DFT results

tetragonal Cu₃Ga₃Se₈Si (space group P4̄), P substitutional on Si by HSE06 -> (0/+1) defect level above the top of the valence band 1.26 eV, (0/+1) defect level below the bottom of the conduction band 0.72 eV, (−1/0) defect level above the top of the valence band 1.27 eV, (−1/0) defect level below the bottom of the conduction band 0.71 eV
cubic potassium cesium antimonide, K antisite on the Cs site, at the chemical potential limit most favorable to the defect by r2SCAN+rVV10 with HSE06 band edges -> defect formation energy E^f for a mid-gap Fermi level 0.01 eV
monoclinic Hf₃O₈Sr₂ (space group C2/m), O-site vacancy, 4i Wyckoff site with reduced coordinates (0.4, 0, 0.54) by r2SCAN with HSE06 band edges (remark: further charges may be stable) -> FWHM at 300 K of the luminescence from hole capture by a centre of charge +1 0.65 eV
orthorhombic CdCs₂Se₈Sn₃ (space group P2₁2₁2₁), Cd-site vacancy by r2SCAN+rVV10 with HSE06 band edges (remark: further charges may be stable) -> zero-phonon energy for hole capture at a centre of charge -2 1.49 eV, reorganisation energy λ for hole capture by a centre of charge -2 0.50 eV, mean phonon energy ħω for hole capture at q = -2 10 meV, Huang–Rhys factor S (lower bound, hole capture, q = -2) 48.0, classical nonradiative hole-trapping barrier (defect charge -2 before capture) 0.50 eV, photoluminescence peak energy for radiative recombination of a valence-band hole with the defect in charge state -2 1.00 eV